Computed values

r2SCAN predicts that BaCuAs in #109 has a calculated density of 6.131 g/cm^3, an average nearest-neighbor distance of 2.782 Å, an a-axis lattice constant of 4.464 Å, a c-axis lattice parameter of 14.99 Å and a mean bond length between the Ba site and its 12 nearest neighbours of 3.380 Å.
PBEsol predicts that Sr2ZrNi3Sb4 in #115 has a calculated density of 7.065 g/cm^3, an average nearest-neighbor distance of 2.773 Å, an a-axis lattice constant of 4.458 Å, a c-axis lattice parameter of 10.99 Å and a d_avg (Ni site to first-shell neighbours) of 2.625 Å.
r2SCAN predicts that Ba2Pd3P3 in #71 has a calculated density of 6.861 g/cm^3, an average nearest-neighbor distance of 2.642 Å, an a-axis lattice constant of 4.312 Å, a lattice parameter b of 4.449 Å, a c-axis lattice parameter of 34.66 Å and a d_avg (P site to first-shell neighbours) of 2.508 Å.
Experimentally, WTe2 (Pmn21) has a density of 9.4 g/cm³. r2SCAN+rVV10 predicts that tungsten telluride in #194 has a calculated density of 9.191 g/cm^3, an average nearest-neighbor distance of 2.732 Å, an a-axis lattice constant of 3.541 Å, a c-axis lattice parameter of 29.22 Å and a mean bond length between the W site and its 6 nearest neighbours of 2.732 Å.
HSE06 gives BaMoSe4 in #88 a calculated density of 4.682 g/cm^3, an average nearest-neighbor distance of 2.477 Å, an a-axis lattice constant of 6.701 Å, a c-axis lattice parameter of 17.35 Å and a d_avg (Se site to first-shell neighbours) of 2.301 Å.
r2SCAN predicts that Cu2HgGeSe2Te2 in #5 has a calculated density of 6.510 g/cm^3, an average nearest-neighbor distance of 2.494 Å, an a-axis lattice constant of 8.464 Å, a lattice parameter b of 11.56 Å, a c-axis lattice parameter of 8.484 Å and a β angle of the conventional unit cell of 90.25 °.
HSE06 predicts that NaSrPbNbO6 in #216 has a calculated density of 6.213 g/cm^3, an average nearest-neighbor distance of 2.160 Å, an a-axis lattice constant of 8.152 Å and a mean bond length between the Pb site and its 6 nearest neighbours of 2.117 Å.
r2SCAN predicts that LiZrPdGa in #215 has a calculated density of 7.187 g/cm^3, an average nearest-neighbor distance of 2.708 Å, an a-axis lattice constant of 6.329 Å and a mean bond length between the Ga site and its 8 nearest neighbours of 2.741 Å.
rVV10 predicts that VMo3Se5Te3 in #156 has a calculated density of 6.690 g/cm^3, an average nearest-neighbor distance of 2.618 Å, an a-axis lattice constant of 3.461 Å, a c-axis lattice parameter of 26.70 Å and a mean bond length between the Mo site and its 6 nearest neighbours of 2.657 Å.
In experiments on CO2 (dry ice, Pa-3), the density is 1560 kg/m³. HSE06+D3 gives carbon dioxide in #136 (starting from the P41212 structure) a calculated density of 1.607 g/cm^3, an average nearest-neighbor distance of 1.162 Å, a c-axis lattice parameter of 4.818 Å and a closest interatomic contact involving carbon of 1.162 Å.
r2SCAN gives zirconium monogermanide in #194 (relaxed from the NiAs structure type) a calculated density of 6.337 g/cm^3, an average nearest-neighbor distance of 2.783 Å, an a-axis lattice constant of 3.824 Å, a c-axis lattice parameter of 6.780 Å and a closest interatomic contact involving zirconium of 2.783 Å.
r2SCAN gives ScNbN2 in #156 a calculated density of 6.259 g/cm^3, an average nearest-neighbor distance of 2.207 Å, an a-axis lattice constant of 3.084 Å and a c-axis lattice parameter of 21.37 Å.
Measurements on Sr2FeO3Cl (P4/nmm) find a = 3.92, c = 14.297 Å. r2SCAN+D3(BJ) gives Sr2FeO3Cl in #129 a calculated density of 4.759 g/cm^3, an average nearest-neighbor distance of 2.253 Å, an a-axis lattice constant of 3.928 Å, a c-axis lattice parameter of 14.22 Å and a d_avg (Sr site to first-shell neighbours) of 2.535 Å.
PBEsol gives Ag2PdF3Br in #38 a calculated density of 6.323 g/cm^3, an average nearest-neighbor distance of 2.181 Å, an a-axis lattice constant of 3.551 Å, a lattice parameter b of 7.020 Å, a c-axis lattice parameter of 9.672 Å and a mean bond length between the Ag site and its 6 nearest neighbours of 2.592 Å.
In experiments on Cu2ZnGeSe4 (tetragonal), the density is 5.48 g/cm³. r2SCAN predicts that CZGSe in #5 has a calculated density of 5.536 g/cm^3 and an average nearest-neighbor distance of 2.406 Å.
HSE06 predicts that KVBr6 in #216 has a calculated density of 3.322 g/cm^3, an average nearest-neighbor distance of 2.578 Å, an a-axis lattice constant of 10.44 Å and a mean bond length between the K site and its 12 nearest neighbours of 3.697 Å.
r2SCAN predicts that KSrHgSb in #215 has a calculated density of 5.485 g/cm^3, an average nearest-neighbor distance of 3.449 Å, an a-axis lattice constant of 8.162 Å and a mean bond length between the Sr site and its 8 nearest neighbours of 3.464 Å.
r2SCAN gives V2MoO6 in #162 a calculated density of 5.390 g/cm^3, an average nearest-neighbor distance of 1.952 Å, an a-axis lattice constant of 4.853 Å, a c-axis lattice parameter of 4.438 Å and a mean bond length between the V site and its 6 nearest neighbours of 1.951 Å.
PBEsol gives Sr2CaBi2 in Cmc21 a calculated density of 5.716 g/cm^3, an average nearest-neighbor distance of 3.233 Å, an a-axis lattice constant of 5.120 Å, a lattice parameter b of 18.99 Å, a c-axis lattice parameter of 7.570 Å and a mean bond length between the Ca site and its 4 nearest neighbours of 3.153 Å.
r2SCAN predicts that Cu5RhPt2 in #156 has a calculated density of 12.89 g/cm^3, an average nearest-neighbor distance of 2.563 Å, an a-axis lattice constant of 2.652 Å, a c-axis lattice parameter of 17.15 Å and a mean bond length between the Cu site and its 12 nearest neighbours of 2.610 Å.
r2SCAN gives magnesium metastannate in #99 a calculated density of 4.644 g/cm^3, an average nearest-neighbor distance of 2.002 Å, an a-axis lattice constant of 3.726 Å, a c-axis lattice parameter of 4.919 Å and a mean bond length between the Sn site and its 5 nearest neighbours of 2.012 Å.
HSE06 gives Pb4GeS2Se3 in #166 a calculated density of 7.463 g/cm^3, an average nearest-neighbor distance of 2.957 Å, an a-axis lattice constant of 4.223 Å, a c-axis lattice parameter of 51.98 Å and a mean bond length between the Ge site and its 6 nearest neighbours of 2.871 Å.
r2SCAN gives TaVCo in #125 a calculated density of 11.55 g/cm^3, an average nearest-neighbor distance of 2.451 Å, an a-axis lattice constant of 5.895 Å, a c-axis lattice parameter of 9.623 Å and a mean bond length between the V site and its 15 nearest neighbours of 2.841 Å.
r2SCAN gives Ca2Cu in #62 a calculated density of 2.751 g/cm^3, an average nearest-neighbor distance of 3.035 Å, an a-axis lattice constant of 8.203 Å, a lattice parameter b of 4.093 Å, a c-axis lattice parameter of 10.34 Å and a mean bond length between the Cu site and its 10 nearest neighbours of 3.310 Å.